Simulation summary

We ran DFT-r2SCAN on BaZnBiAs (I4/mmm) and found that its mass density is 7.05 g/cm3, its energy relative to competing phases is 42 meV/atom, its E_coh is 2.95 eV/atom and its density of states at the Fermi level is 0.12 per eV per atom. When AlMn2 (I4/mmm, #139) is calculated with r2SCAN+rVV10, the mass density is 5.68 g/cm3, the energy relative to competing phases is 38 meV/atom, the E_coh is 3.76 eV/atom and the density of states at the Fermi level is 0.75 per eV per atom. Experimentally, ZrTi2O6 (srilankite, Pbcn) has a density of 4.77 g/cm³. We ran DFT-r2SCAN on ZrTi2O6 (P1) and found that its mass density is 4.79 g/cm3, its energy relative to competing phases is 32 meV/atom and its E_coh is 7.00 eV/atom. We ran r2SCAN+rVV10 on SrPd3P16F48 (F-43m) and found that its mass density is 2.49 g/cm3. We ran DFT-r2SCAN on Ca2PbAlF9 (P-1) and found that its mass density is 4.70 g/cm3, its energy relative to competing phases is -6 meV/atom and its E_coh is 5.18 eV/atom. We ran r2SCAN+rVV10 on half-Heusler SnIrTi and found that its mass density is 10.23 g/cm3, its energy relative to competing phases is 69 meV/atom, its E_coh is 5.98 eV/atom and its density of states at the Fermi level is 0.88 per eV per atom. When Hf5Ga2N3 (R-3m, #166) is calculated with DFT-PBEsol, the mass density is 12.42 g/cm3, the energy relative to competing phases is 18 meV/atom and the density of states at the Fermi level is 0.32 per eV per atom. We ran r2SCAN+rVV10 on CuSr2O2Cl (R-3m, #166) and found that its mass density is 4.05 g/cm3, its energy relative to competing phases is 30 meV/atom and its E_coh is 4.92 eV/atom. When Tb2SiO4Se (Pbcm, #57) is calculated with DFT-r2SCAN, the mass density is 7.16 g/cm3 and the energy relative to competing phases is -28 meV/atom. We ran DFT-HSE06 on Ag16In7SbB8S32 (P1) (no spin) and found that its mass density is 4.80 g/cm3. We ran r2SCAN+rVV10 on Ca3SnTe4 (P4/mmm) and found that its mass density is 4.84 g/cm3, its energy relative to competing phases is 11 meV/atom and its E_coh is 4.00 eV/atom. When CoAuSn2 (P-3m1) is calculated with r2SCAN+rVV10, the mass density is 10.73 g/cm3, the energy relative to competing phases is 22 meV/atom, the E_coh is 3.99 eV/atom and the density of states at the Fermi level is 0.47 per eV per atom. When KSrTa2O6 (P4/mmm) is calculated with r2SCAN+rVV10, the mass density is 7.58 g/cm3, the energy relative to competing phases is 3 meV/atom, the E_coh is 6.80 eV/atom and the density of states at the Fermi level is 0.17 per eV per atom. Experimentally, PtSe2 (P-3m1) has a density of 9.53 g/cm³. We ran r2SCAN+rVV10 on platinum(IV) selenide (R-3m, #166) and found that its mass density is 8.63 g/cm3, its energy relative to competing phases is 10 meV/atom and its E_coh is 4.27 eV/atom. When Ti10GeSb6 (P-31m) is calculated with DFT-r2SCAN, the mass density is 6.83 g/cm3, the energy relative to competing phases is -13 meV/atom, the E_coh is 4.50 eV/atom and the density of states at the Fermi level is 0.69 per eV per atom. We ran DFT-r2SCAN on Fe3Ti2Ge (P63/mmc, #194) and found that its mass density is 6.93 g/cm3, its energy relative to competing phases is -14 meV/atom, its E_coh is 4.92 eV/atom and its density of states at the Fermi level is 0.38 per eV per atom. When Sr15CaCu8Ir8O48 (I-4) is calculated with r2SCAN+U, the mass density is 7.07 g/cm3 and the energy relative to competing phases is 6 meV/atom. We ran DFT-r2SCAN on ZnTeO4 (P2/c, #13) and found that its mass density is 6.38 g/cm3, its energy relative to competing phases is -19 meV/atom and its E_coh is 3.77 eV/atom. When MoMnB2 (Pmmn) is calculated with DFT-r2SCAN, the mass density is 7.61 g/cm3, the energy relative to competing phases is 9 meV/atom, the E_coh is 5.80 eV/atom and the density of states at the Fermi level is 0.32 per eV per atom. We ran r2SCAN+rVV10 on ZnGa2SiAs4 (I-42m) and found that its mass density is 5.06 g/cm3, its energy relative to competing phases is 1 meV/atom and its E_coh is 3.45 eV/atom. We ran DFT-r2SCAN on TlAlSiO4 (P21/c) and found that its mass density is 5.10 g/cm3, its energy relative to competing phases is -36 meV/atom and its E_coh is 5.80 eV/atom. We ran DFT-r2SCAN on RhZrAs (F-43m, #216) and found that its mass density is 7.98 g/cm3, its energy relative to competing phases is 9 meV/atom and its E_coh is 5.82 eV/atom. We ran DFT-r2SCAN on Al12Ta36BC12 (P1, #1) (no spin) and found that its mass density is 12.94 g/cm3, its E_coh is 7.50 eV/atom and its density of states at the Fermi level is 0.31 per eV per atom. When Pt4Pd3 (P63/m, #176) is calculated with DFT-r2SCAN, the mass density is 17.17 g/cm3, the energy relative to competing phases is 67 meV/atom, the E_coh is 4.97 eV/atom and the density of states at the Fermi level is 1.75 per eV per atom. When D019 GaTi3 (P63/mmc, #194) is calculated with r2SCAN+rVV10, the mass density is 5.53 g/cm3, the energy relative to competing phases is -3 meV/atom, the E_coh is 4.80 eV/atom and the density of states at the Fermi level is 0.60 per eV per atom. When Bi5SnLa8 (I-4, #82) is calculated with DFT-r2SCAN, the mass density is 7.77 g/cm3, the energy relative to competing phases is 17 meV/atom, the E_coh is 4.39 eV/atom and the density of states at the Fermi level is 0.61 per eV per atom. We ran DFT-r2SCAN on MoPt15Se16 (Fmm2, #42) and found that its mass density is 10.20 g/cm3, its energy relative to competing phases is 93 meV/atom and its E_coh is 4.43 eV/atom. As measured, BaGeF6 (R-3m) has a density of 4.56 g/cm³. We ran r2SCAN+U on barium fluorogermanate (R-3m, #166) and found that its mass density is 4.87 g/cm3 and its energy relative to competing phases is -123 meV/atom. We ran DFT-r2SCAN on SnInCo3S2 (R-3m, #166) and found that its mass density is 7.32 g/cm3, its energy relative to competing phases is 34 meV/atom and its E_coh is 4.01 eV/atom. We ran DFT-r2SCAN on HfPtAl (P-62c) and found that its mass density is 12.77 g/cm3, its energy relative to competing phases is -77 meV/atom, its E_coh is 6.33 eV/atom and its density of states at the Fermi level is 0.56 per eV per atom. We ran DFT-r2SCAN on HfTi2N2 (Immm) and found that its mass density is 8.14 g/cm3, its energy relative to competing phases is -12 meV/atom and its density of states at the Fermi level is 0.40 per eV per atom. In experiments on ThN (Fm-3m), the cohesive energy is 1426 kJ/mol (heats of formation). In experiments on ThN (NaCl-type, Fm-3m), the density is 11.909 g/cm³ (298 K, X-ray density). We ran DFT-r2SCAN on rock-salt ThN (Fm-3m) (no spin) and found that its mass density is 11.83 g/cm3, its E_coh is 7.09 eV/atom and its density of states at the Fermi level is 0.51 per eV per atom.